transition-state theory on optB88-vdW//r²SCAN+rVV10 gives tetrakis(dimethylamido)hafnium adsorbed on a full inhibitor layer of dichlorodimethylsilane (bound by SiMe2Cl2 + H* → SiC2H6Cl* + HCl; 3.3 per nm²) on amorphous HfO<sub>2</sub> surface with an OH density of 6.7 nm⁻² (in-plane cell area 1.19 nm², pressure of the gas 10 Pa) (remark: not checked against measurements; one patch of a glass that a learned potential made; with estimated vibrations) a log10 of the equilibrium fractional coverage by the intact molecule at 250 °C, ignoring reactions of -6.6.

transition-state theory on rev-vdW-DF2//r²SCAN+rVV10 gives the reaction Hf(NMe2)4 → Hf(NMe2)3* + NMe2* (Hf(NMe2)4 = tetrakis(dimethylamido)hafnium) at a full inhibitor layer of butylsilane (bound by SiH3(nBu) → SiC4H10* + H2; 6.3 per nm²), less one molecule per cell, on bare Ru(0001) (1.57 nm² cell, gas at 10 Pa) (remark: not checked against measurements; a surface atom is drawn up, over an unknown barrier; from a constrained structure, not a true saddle; the reference layer relaxed to a lower form; with estimated vibrations) a log10(k/s⁻¹) from the adsorbed state at 250 °C of -55.7.

r²SCAN+rVV10 gives the reaction O-[C3H9Si]* + AlHMe2 → O-AlHMe* + [C3H9Si]Me (AlHMe2 = hydridodimethylaluminium) at a full inhibitor layer of (dimethylamino)trimethylsilane (bound by SiMe3(NMe2) + H* → SiC3H9* + C2H7N; 2.8 per nm²), less one molecule per cell, on amorphous SiO<sub>2</sub> surface with an OH density of 4.1 nm⁻² (lateral cell area: 1.45 nm²) (remark: not checked against measurements; one patch of a glass that a learned potential made; the slab has a lower form) a transition-state energy relative to the separated reactants of 0.61 eV, an E<sub>TS</sub> − E<sub>IS</sub>, with the adsorbed state as initial state (IS) of 1.60 eV, a ΔE, separated reactants → adsorbed products of -0.48 eV and an overall reaction energy, separated reactants to separated products of -0.52 eV.

transition-state theory on r²SCAN+rVV10 gives the reaction O-[C6H11]* + HfCl4 → O-HfCl3* + [C6H11]Cl at a full inhibitor layer of 3-hexyne (bound by hexyne + H* → C6H11*; 3.1 per nm²), less one molecule per cell, on TiN(111) ending in a complete oxygen layer at the would-be nitrogen sites, with every third O atom bonded to H (in-plane cell area 1.62 nm², pressure of the gas 10 Pa) (remark: not checked against measurements; from a constrained structure, not a true saddle; with estimated vibrations) a log10 of the attempt frequency for reaction from the adsorbed state in s⁻¹ at 250 °C of 10.9 and a log10(k/s⁻¹) from the adsorbed state at 250 °C of -23.6.

r²SCAN+rVV10 predicts that the reaction CCTBA → Co2(CO)5(C6H10)* + CO (CCTBA = dicobalt hexacarbonyl tert-butylacetylene) on a-Si<sub>3</sub>N<sub>4</sub> slab terminated by NH<sub>2</sub> (4.3 nm⁻²) and NH (4.3 nm⁻²) (lateral cell area: 1.16 nm²) (remark: not checked against measurements; its edge-sharing tetrahedra may be unusually reactive; one patch of a glass that a learned potential made; the reference surface relaxed to a lower form; the slab has a lower form) has a ΔE, separated reactants → adsorbed products of -0.14 eV, an overall reaction energy, separated reactants to separated products of 0.10 eV and an energy of desorption of the volatile product of 0.25 eV.

r²SCAN+rVV10 gives the reaction [C6H6N]* + Ta(NMe2)5 → NMe2* + [C6H6N]Ta(NMe2)4* (Ta(NMe2)5 = pentakis(dimethylamido)tantalum) at a full inhibitor layer of aniline (bound by aniline → C6H6N* + ½ H2; 2.7 per nm²), less one molecule per cell, on bare (110) face of tungsten (lateral cell area: 1.48 nm²) (remark: not checked against measurements; from a constrained structure, not a true saddle) a transition-state energy relative to the separated reactants of 0.82 eV and an E<sub>TS</sub> − E<sub>IS</sub>, with the adsorbed state as initial state (IS) of 1.95 eV.

transition-state theory on rev-vdW-DF2//r²SCAN+rVV10 gives the reaction [C7H8N]* + HfCl4 → Cl* + [C7H8N]HfCl3 at a full inhibitor layer of p-toluidine (bound by toluidine → C7H8N* + ½ H2; 4.0 per nm²) on bare (111) face of copper (in-plane cell area 1.48 nm², pressure of the gas 10 Pa) (remark: not checked against measurements; from a constrained structure, not a true saddle; the separated products may be too high; the top may be a constrained point on the way into the layer; with estimated vibrations) a log₁₀ of the net reaction rate per surface site (s⁻¹) at 150 °C, side reactions ignored of -5.8, a log₁₀ of the net reaction rate per surface site (s⁻¹) at 250 °C, side reactions ignored of -4.8 and a log₁₀ of the net reaction rate per surface site (s⁻¹) at 350 °C, side reactions ignored of -4.1.

ωB97M-V//r²SCAN+rVV10 gives the reaction O-H* + MoO2Cl2 → O-MoO2Cl* + HCl at a full inhibitor layer of butylphosphonic acid (bound by BuPO3H2 + OH* → PC4H10O3* + H2O; 1.4 per nm²), less one molecule per cell, on amorphous WO3 with 4.1 OH per nm² (a model of tungsten's native oxide) (1.46 nm² cell) (remark: not checked against measurements; one patch of a glass that a learned potential made) a ΔE, separated reactants → adsorbed products of -0.42 eV and an overall reaction energy, separated reactants to separated products of -0.28 eV.